{"formula": "trigonal In4P2AsSb", "sg": "P3m1", "xc": "r2SCAN", "Voigt–Reuss–Hill shear modulus [GPa]": 26.87, "aggregate Young's modulus Y (VRH) [GPa]": 69.68, "single-crystal elastic constant C11 [GPa]": 94.07, "single-crystal elastic constant C12 [GPa]": 43.06, "single-crystal elastic constant C13 [GPa]": 31.09, "single-crystal elastic constant C33 [GPa]": 115.7}
{"formula": "monoclinic RhCoAs2", "sg": "P21/m", "xc": "PET-OMat-S (machine-learned potential)", "Voigt–Reuss–Hill shear modulus [GPa]": 66.00, "aggregate Young's modulus Y (VRH) [GPa]": 173.3, "Hill-averaged Poisson ratio": 0.313, "longitudinal sound velocity vl (polycrystalline) [km s⁻¹]": 5.252, "aggregate shear-wave velocity VS [km s⁻¹]": 2.741, "Debye temperature from elastic constants [K]": 372.5}
{"formula": "orthorhombic W2TaBC", "sg": "Pmc21", "xc": "MACE-MPA-0 (machine-learned potential)", "Voigt–Reuss–Hill shear modulus [GPa]": 78.01, "aggregate Young's modulus Y (VRH) [GPa]": 217.7, "Hill-averaged Poisson ratio": 0.395, "longitudinal sound velocity vl (polycrystalline) [km s⁻¹]": 5.254, "aggregate shear-wave velocity VS [km s⁻¹]": 2.186, "Debye temperature from elastic constants [K]": 325.0}
{"formula": "tetragonal GaSc2YC", "sg": "P4/mmm", "case": "on the lattice of YSc2AlC", "xc": "MACE-MPA-0 (machine-learned potential)", "Voigt–Reuss–Hill shear modulus [GPa]": 70.80, "aggregate Young's modulus Y (VRH) [GPa]": 168.3, "single-crystal elastic constant C11 [GPa]": 189.7, "single-crystal elastic constant C12 [GPa]": 51.55, "single-crystal elastic constant C13 [GPa]": 36.77, "single-crystal elastic constant C33 [GPa]": 182.8}
{"formula": "tetragonal Ti2CeB2", "sg": "I4/mmm", "xc": "MACE-MPA-0 (machine-learned potential)", "Voigt–Reuss–Hill shear modulus [GPa]": 55.05, "aggregate Young's modulus Y (VRH) [GPa]": 146.4, "single-crystal elastic constant C11 [GPa]": 187.8, "single-crystal elastic constant C12 [GPa]": 149.3, "single-crystal elastic constant C13 [GPa]": 93.91, "single-crystal elastic constant C33 [GPa]": 239.8}
{"formula": "hexagonal V3GeN2", "sg": "P63/mmc", "xc": "MACE-MPA-0 (machine-learned potential)", "Voigt–Reuss–Hill shear modulus [GPa]": 52.43, "aggregate Young's modulus Y (VRH) [GPa]": 139.2, "single-crystal elastic constant C11 [GPa]": 190.2, "single-crystal elastic constant C12 [GPa]": 61.22, "single-crystal elastic constant C13 [GPa]": 150.4, "single-crystal elastic constant C33 [GPa]": 255.3}
{"formula": "rhombohedral ordered AlAs0.75Sb0.25", "sg": "R3m", "xc": "PET-MAD-S 1.6 (machine-learned potential)", "Voigt–Reuss–Hill shear modulus [GPa]": 35.87, "aggregate Young's modulus Y (VRH) [GPa]": 90.43, "single-crystal elastic constant C11 [GPa]": 115.6, "single-crystal elastic constant C12 [GPa]": 39.14, "single-crystal elastic constant C13 [GPa]": 31.84, "single-crystal elastic constant C33 [GPa]": 129.8}
{"formula": "monoclinic BaTeH6", "sg": "C2", "xc": "PET-MAD-S 1.6 (machine-learned potential)", "Voigt–Reuss–Hill shear modulus [GPa]": 10.59, "aggregate Young's modulus Y (VRH) [GPa]": 26.78, "Hill-averaged Poisson ratio": 0.264, "longitudinal sound velocity vl (polycrystalline) [km s⁻¹]": 2.869, "aggregate shear-wave velocity VS [km s⁻¹]": 1.624, "Debye temperature from elastic constants [K]": 223.1}